{"compound": "AgZnPO4", "space_group": "I-4", "system": "-0.8% biaxial strain in the (001) plane", "method": "PBEsol+U", "strain energy per atom [meV atom⁻¹]": 0.292, "direction-averaged in-plane stress σip (positive for tension) [GPa]": -0.413}
{"compound": "wurtzite BAs", "space_group": "P63mc", "system": "+1% biaxial strain in the (10-10) plane", "method": "PBEsol", "strain energy per atom [meV atom⁻¹]": 3.020, "direction-averaged in-plane stress σip (positive for tension) [GPa]": 3.550}
{"compound": "rhombohedral C1 Ge4", "space_group": "R3m", "system": "+2% biaxial strain in the (0001) plane", "method": "HSE12", "strain energy per atom [meV atom⁻¹]": 9.366, "direction-averaged in-plane stress σip (positive for tension) [GPa]": 3.964}
{"compound": "Sn7Se5Te2", "space_group": "R-3m", "system": "+2.25% shear strain between [11-20] and [0001]", "method": "PBEsol", "strain energy per atom [meV atom⁻¹]": 2.192, "shear stress τ [GPa]": 1.132}
{"compound": "tetragonal magnesium zinc oxide (MgZn2O3)", "space_group": "I4/mmm", "system": "+1.5% biaxial strain in the (001) plane", "method": "WC", "strain energy per atom [meV atom⁻¹]": 3.854, "direction-averaged in-plane stress σip (positive for tension) [GPa]": 4.215}
{"compound": "rutile SnO2", "system": "-2.4% biaxial strain in the (100) plane", "method": "r²SCAN-L", "strain energy per atom [meV atom⁻¹]": 11.69, "direction-averaged in-plane stress σip (positive for tension) [GPa]": -6.310}
{"compound": "HPbSeCl", "space_group": "C2/m", "system": "+1.5% biaxial strain in the (001) plane", "method": "rVV10", "strain energy per atom [meV atom⁻¹]": 0.363, "direction-averaged in-plane stress σip (positive for tension) [GPa]": 0.184}
{"compound": "hcp Au", "space_group": "P63/mmc", "system": "-0.5% uniaxial strain along [11-20]", "method": "OFR2", "remark": "doubtful: the k-mesh, or the interpolation on it, may be too coarse", "strain energy per atom [meV atom⁻¹]": 0.203, "uniaxial stress σ (positive in tension) [GPa]": -0.777}
{"compound": "rhombohedral F2 Lu2 O1 Se1", "space_group": "R-3m", "system": "-1% biaxial strain in the (11-20) plane", "method": "PBEsol", "strain energy per atom [meV atom⁻¹]": 1.883, "direction-averaged in-plane stress σip (positive for tension) [GPa]": -2.129}
{"compound": "hexagonal silver copper aluminum oxide (AgCuAl2O4)", "space_group": "P-6m2", "system": "-3.6% biaxial strain in the (0001) plane, other dimensions held", "method": "r²SCAN+rVV10", "strain energy per atom [meV atom⁻¹]": 38.16, "direction-averaged in-plane stress σip (positive for tension) [GPa]": -17.84}
{"compound": "AcZn2PN4", "space_group": "I-42m", "system": "+1.5% biaxial strain in the (100) plane", "method": "r²SCAN+rVV10", "strain energy per atom [meV atom⁻¹]": 4.013, "direction-averaged in-plane stress σip (positive for tension) [GPa]": 3.366}
{"compound": "W3MoSe8", "space_group": "P-6m2", "system": "-2.4% biaxial strain in the (0001) plane", "method": "rVV10", "strain energy per atom [meV atom⁻¹]": 16.49, "direction-averaged in-plane stress σip (positive for tension) [GPa]": -5.357}
{"compound": "ScInS2", "space_group": "R3m", "system": "-3.6% biaxial strain in the (0001) plane, other dimensions held", "method": "SG4", "strain energy per atom [meV atom⁻¹]": 23.24, "direction-averaged in-plane stress σip (positive for tension) [GPa]": -5.114}
{"compound": "In2GaAsSb2", "space_group": "P3m1", "system": "-0.75% biaxial strain in the (0001) plane", "method": "PBEsol", "strain energy per atom [meV atom⁻¹]": 1.064, "direction-averaged in-plane stress σip (positive for tension) [GPa]": -0.766}
{"compound": "monoclinic strontium oxide (SrO2)", "space_group": "C2/c", "system": "-1.5% biaxial strain in the (001) plane", "method": "PBEsol", "strain energy per atom [meV atom⁻¹]": 3.209, "direction-averaged in-plane stress σip (positive for tension) [GPa]": -2.114}
{"compound": "rhombohedral magnesium telluride (MgTe)", "space_group": "R3m", "system": "+0.5% biaxial strain in the (0001) plane", "method": "PBEsol+D3(BJ)", "strain energy per atom [meV atom⁻¹]": 0.295, "direction-averaged in-plane stress σip (positive for tension) [GPa]": 0.302}